Calculated properties

CaPd6Bi (space group P4/mmm) / MS2 / mean density of states in a window of roughly ±0.4 eV centred on EF 0.580 states/eV per atom
Hf5ZrN6 (space group Cm), C(i) (q = 0) center, supercell of 36 atoms / r²SCAN+D3(BJ) / mean density of states in a window of roughly ±0.4 eV centred on EF 0.229 states/eV per atom